Computed values

Within r2SCAN meta-GGA, AgIr4Ni2 [#44] is found to have a cell volume per atom of 13.8 Å3/atom.

Within DFT (PBEsol), In3AlGa2N3Sb3 [P31m] is found to have a formation energy from the elements of 0.06 eV atom⁻¹.

Within HSE06@PBE, BaCaHf2O6 [#25] is found to have a computed band gap Eg of 5.41 eV.

NiAs-type scandium monotelluride (uniaxial strain ε = -0.8% along [11-20]) was studied in PBEsol+SOC (remark: doubtful), where its mean Fermi velocity ⟨vF⟩ equals 2.894 10⁵ m/s.